Calculations on the GaN(0001) surface precovered with 3/4 ML OH and 1/4 ML H2O atop Ga, with 7.6 HCl per nm² then adsorbed (A = 1.05 nm² per surface cell) with r2SCAN+rVV10 (remark: a rebuilt layer, which a real surface needn't reach; the polar slab has an unscreened field; the starting surface has a lower form) yield a mean Bader charge of lifted surface O bonded to 1 H from the added atoms, after modification of -1.18 e.